First-principles data

We ran rSCAN on Ti2N2O (space group Cmc2_1, orthorhombic) (-3% (100) biaxial strain) and found that its hole effective mass mh* harmonically averaged over directions is 2.273 mₑ, its E_strain is 9.472 meV per atom and its average of the two in-plane principal stresses (tension taken as positive) is -2.901 GPa.

We ran rev-vdW-DF2 on GeSc4Te7 (space group P-3m1, trigonal) and found that its hole effective mass mh* harmonically averaged over directions is 0.366 mₑ.

When MnPS3 (space group C2/m, monoclinic) (-1.5% uniaxial strain parallel to [010]) is calculated with LDA (remark: doubtful), the hole effective mass mh* harmonically averaged over directions is 1.027 mₑ.

We ran revTPSS on W4S3Se5 (space group P3m1, trigonal) and found that its hole effective mass mh* harmonically averaged over directions is 0.833 mₑ.

We ran optB88-vdW on LiAuO (space group Fddd, orthorhombic) (remark: doubtful: it relaxed to a cell whose proportions differ from the given one's by over 8%) and found that its hole effective mass mh* harmonically averaged over directions is 0.316 mₑ.

When La3TaO7 (space group C2221) is calculated with GGA-PBEsol, the hole effective mass mh* harmonically averaged over directions is 1.935 mₑ.

When WMoS2Se2 (space group Cm, monoclinic) (+3.6% uniaxial strain parallel to [001]) is calculated with GGA-PBE, the hole effective mass mh* harmonically averaged over directions is 0.668 mₑ.

We ran GGA-PBEsol on Bi2PbSnO6 (space group R-3, rhombohedral) (remark: doubtful) and found that its hole effective mass mh* harmonically averaged over directions is 1.143 mₑ.

We ran LDA on InP (+1.5% strain along the [110] axis, no transverse cell relaxation) and found that its hole effective mass mh* harmonically averaged over directions is 0.104 mₑ, its E_strain is 1.744 meV per atom and its uniaxial tensile stress (negative in compression) is 1.826 GPa. As measured, unstrained InP (F-43m) has a hole mass of 0.64 m_e (density-of-states).

We ran optB88-vdW on Ba3Ti2PbO9 (space group Cmmm) and found that its hole effective mass mh* harmonically averaged over directions is 1.339 mₑ.

We ran GLLB-SC on Si3CO8 (space group C2, monoclinic) (+1.5% (001) biaxial strain, out-of-plane dimension fixed) and found that its hole effective mass mh* harmonically averaged over directions is 2.592 mₑ.

We ran GGA-PBE on MgSnTa2O8 (space group Amm2, orthorhombic) (-1% (010) biaxial strain) and found that its hole effective mass mh* harmonically averaged over directions is 1.527 mₑ, its E_strain is 1.497 meV per atom and its average of the two in-plane principal stresses (tension taken as positive) is -1.544 GPa.

When ScAlO3 (space group R3c) is calculated with MS2, the hole effective mass mh* harmonically averaged over directions is 1.084 mₑ.

We ran GGA-PBE on Hf3ZrO8 (space group Amm2) (+0.8% uniaxial strain along [100]) (remark: doubtful) and found that its hole effective mass mh* harmonically averaged over directions is 1.181 mₑ.

When CsLuC2O6 (space group C2/c, monoclinic) (-1% uniaxial strain parallel to [100]) is calculated with GGA-PBE (remark: doubtful), the hole effective mass mh* harmonically averaged over directions is 2.916 mₑ.

We ran GGA-PBE on Li7AgO4 (space group P-43m, cubic) and found that its hole effective mass mh* harmonically averaged over directions is 1.852 mₑ.

When hexagonal InGaO3 (space group P63/mmc) is calculated with RPBE, the hole effective mass mh* harmonically averaged over directions is 1.573 mₑ.

When Na3GaO3 (space group C2/m, monoclinic) is calculated with GGA-PBE (remark: doubtful), the hole effective mass mh* harmonically averaged over directions is 3.958 mₑ.

When CdZn3O4 (space group Cm, monoclinic) is calculated with GGA-PBEsol (remark: doubtful: the gap is so narrow that the bands may be inverted), the hole effective mass mh* harmonically averaged over directions is 0.195 mₑ.

We ran vdW-DF on BaSrZr2O6 (space group Fm-3m) and found that its hole effective mass mh* harmonically averaged over directions is 1.252 mₑ.

When AlIn3O6 (space group R3) is calculated with GGA-PBEsol (remark: doubtful), the hole effective mass mh* harmonically averaged over directions is 2.489 mₑ.

We ran GGA-PBEsol on Y2ScBiO6 (space group R3) and found that its hole effective mass mh* harmonically averaged over directions is 5.601 mₑ.

We ran GGA-PBE on Ta3VO10 (space group Amm2, orthorhombic) (+1.5% shear deformation between [001] and [100]) (remark: doubtful) and found that its hole effective mass mh* harmonically averaged over directions is 3.846 mₑ.

When PbAl2HfO6 (space group P4/mmm, tetragonal) is calculated with LAK (remark: doubtful), the hole effective mass mh* harmonically averaged over directions is 0.533 mₑ.